crystal, space group, system, theory, volume per atom [Å^3/atom]
Ag4WO5, I4/m, -2% biaxial strain in the (001) plane, GAM, 15